First-principles data

| Formula | Symmetry | System | Functional | Remark | Result | experiment |
|---|---|---|---|---|---|---|
| hexagonal tungsten mononitride | P63mc, No. 186 | (10-10)-oriented surface, 5.0 Å film | DFT-PBEsol | - | specific surface energy 1.40 J m⁻² | - |
| orthorhombic disodium selenate | Fddd, No. 70 | (010)-oriented surface, 10.4 Å film | DFT-PBE | - | E_vac − E_CBM 3.93 eV | - |
| face-centered cubic yttrium | - | - | DFT-r2SCAN | doubtful | shear modulus (VRH average) 17.61 GPa; ν_H 0.299; polycrystalline longitudinal sound velocity 3.712 km s⁻¹; polycrystalline shear wave velocity 1.987 km s⁻¹; Debye temperature Θ_D from the average sound velocity 205.8 K | Y (P63/mmc): longitudinal speed of sound 4.3 km/s, transverse speed of sound 2.52 km/s, Debye temperature 256 K (calorimetric); Y (hcp, P63/mmc): Poisson's ratio 0.265; Y (α, P63/mmc): shear modulus 25.5 GPa |
| monoclinic ordered Si2.5Ge0.5N4 | Cc, No. 9 | silicon-site gallium (site 2 of 5), 1 in 10 | DFT-r2SCAN | doubtful: the moment doesn't fit the electron count, so bands are partly filled on this k-mesh | total spin magnetic moment of the cell 0.500 Bohr magnetons; maximum site-projected spin moment 0.219 Bohr magnetons | - |